Calculated properties

Crystal & Symmetry & System & Functional & Remark & Result \\
\hline
MgHf2Ni2 & P4/mbm & (100) surface, 7.2 Å film & hybrid DFT (HSE06) & - & density of states within about 0.2 eV of the Fermi energy 0.507 states/eV per atom \\
GaGeIr$_{2}$La (100) & P4/nmm, tetragonal & slab thickness = 8.4 Å & DFT-PBEsol & - & density of states within about 0.2 eV of the Fermi energy 0.584 states/eV per atom \\
NbTe2 & P-6m2 & sheet, 2 layers & r²SCAN+D3(BJ) & - & density of states within about 0.2 eV of the Fermi energy 0.950 states/eV per atom \\
B2 AlOs (110) & - & slab thickness = 12.7 Å & EV93 & - & density of states within about 0.2 eV of the Fermi energy 0.844 states/eV per atom \\
YTi2Co2 & I4/mmm & (100) surface, 12.3 Å film & DFT (r2SCAN) & - & density of states within about 0.2 eV of the Fermi energy 0.946 states/eV per atom \\
Ga$_{2}$IrRuSr (100) & I$\bar{4}$m2, tetragonal & slab thickness = 12.7 Å & MS1 & - & density of states within about 0.2 eV of the Fermi energy 0.630 states/eV per atom \\
Zr4CN3 & P4/mmm & (110) surface, 11.5 Å film & MVS & - & density of states within about 0.2 eV of the Fermi energy 0.342 states/eV per atom \\
CCaNNi (100) & P4/nmm, tetragonal & slab thickness = 5.1 Å & TM & doubtful & density of states within about 0.2 eV of the Fermi energy 0.484 states/eV per atom \\
CrW$_{2}$ (001) & Cmcm, orthorhombic & slab thickness = 10.9 Å & DFT-PBEsol & - & density of states within about 0.2 eV of the Fermi energy 0.817 states/eV per atom \\
AuBi$_{2}$Sr & - & slab model of the (100) surface, approximately 7 Å thick, indexed in the unit cell of the ordered structure & SCAN+rVV10 & doubtful & density of states within about 0.2 eV of the Fermi energy 0.605 states/eV per atom \\
Fe3Co2 & P4/mmm & - & DFT (LDA) & - & density of states within about 0.2 eV of the Fermi energy 0.536 states/eV per atom; electron spin polarization in an energy window around E$_{F}$ -40.84 %; maximum spin magnetic moment on a single atom 2.838 Bohr magnetons \\
Au$_{2}$Sn$_{2}$Sr$_{3}$ & C2/m, monoclinic & - & hybrid DFT (HSE06) & - & density of states within about 0.2 eV of the Fermi energy 0.347 states/eV per atom \\
rubidium (Rb) & I4/mmm, tetragonal & (001) face, slab thickness = 5.3 Å & r²SCAN+SOC & doubtful & density of states within about 0.2 eV of the Fermi energy 1.145 states/eV per atom \\
AsIn$_{3}$S$_{2}$ (010) & Immm, orthorhombic & slab thickness = 11.1 Å & hybrid DFT (HSE06) & doubtful & density of states within about 0.2 eV of the Fermi energy 0.163 states/eV per atom \\
Ni$_{2}$Sn$_{3}$ (10$\bar{1}$1) & R$\bar{3}$c, rhombohedral & slab thickness = 10.5 Å & hybrid DFT (HSE06) & - & density of states within about 0.2 eV of the Fermi energy 0.372 states/eV per atom \\
Co$_{3}$Nb$_{2}$Sn & - & slab model of the (10$\bar{1}$0) surface, thickness ≈ 9 Å, indices referred to the ordered cell, Rh substituted for the outermost Co & BEEF-vdW & - & density of states within about 0.2 eV of the Fermi energy 1.327 states/eV per atom \\